Computed values

4H-SiC, As_i, 4H polytype, neutral, 1 unpaired electron, 1×10²⁰ defects/cm³, direction-averaged / HSE06 (partly with r²SCAN force constants) + T-matrix and Boltzmann transport (remark: the same calculation in r2SCAN missed its lab check; leaves out scattering by the defect's spin or reorientation; from a small supercell, whose images affect the defect strongly) / reduction in lattice thermal conductivity at 300 K: 69 % / added lattice thermal resistivity Δ(1/κL) at 300 K: 4.8 m K/kW